First-principles data

Formula  Symmetry  System  Theory  Optical absorption threshold at 10 per micron [eV]  589 nm reflectivity [%]  Refractive index n (λ = 589 nm)  Extinction coefficient κ (λ = 589 nm)  Refractive index n (λ = 193 nm)  Extinction coefficient κ (λ = 193 nm)  measured
chalcopyrite CdGeP2  I-42d  +1.6% biaxial strain in the (110) plane  DFT-PBEsol  1.650  43.55  4.092  1.752  1.284  2.511  unstrained CdGeP2 (chalcopyrite, I-42d): refractive index = 3.15 (at 10600 nm)